Cu₂FeInF₇ in Imma, #74 by PBE+U → lattice constant a 7.818 Å, lattice constant b 10.98 Å, lattice constant c 7.252 Å
Eu₂OTe in R3̄m, #166, +1.6% uniaxial strain along [11-20] by PBE → calculated band gap 0.00 eV
Fe₂IrPd in P4/mmm, #123 by MACE-MPA-0 (machine-learned potential) (remark: not the ground state) → lowest optical phonon at the zone centre (negative if imaginary) 83.22 cm⁻¹
CdZnO2 in P3m1, +2.4% biaxial strain in the (0001) plane by PBE+D3(BJ) → energy relative to the unstrained cell 6.279 meV/atom, mean in-plane stress, positive in tension 3.033 GPa